PBEsol run on Ba5Ca [Amm2], (110) surface, 9.1 Å film finished: density of states within about 0.2 eV of the Fermi level = 1.487 states/eV per atom
r2SCAN run on Y₂NbIr₄Si₃ [P-4m2], As_Si (5-fold site), sublattice concentration 1/12 finished: lattice constant a = 4.085 Å, lattice constant c = 10.42 Å, mean distance from the doped site to its 5 nearest neighbours = 2.480 Å, change in volume per atom = 0.405 %
WC run on WIr [P4/mmm], (110) slab, thickness t = 11.7 Å (remark: doubtful: it includes the strain energy of another functional's geometry) finished: surface energy = 3.93 J/m2
r2SCAN run on HfTi₂Al₄ [I4/mmm], (101) slab, thickness t = 4.1 Å finished: surface energy = 1.87 J/m2